crystal & system & theory & remark & vertical ionization energy [eV] & AIE [eV] & EA_adiab [eV] \\
\hline
gaseous Mo(NtBu)(NH2)2 & name: diamido(tert-butylimido)molybdenum & ωB97M-V//ωB97X-D3(BJ) & not checked against measurements; a ground state's spin is unsure & 6.19 & 6.16 & 0.77 \\